Calculated properties

With rev-vdW-DF2, we obtain for solid Cr(C12H18)(CO)3 (C12H18 has SMILES Cc1c(C)c(C)c(C)c(C)c1C) (molecular crystal, space group Pbca, 8 formula units per primitive cell) (remark: this method missed its lab check on differences between like compounds; probably too high, as the crystal has no thermal expansion or disorder) a sublimation entropy at 298 K and 1 bar of 218 J/(mol K).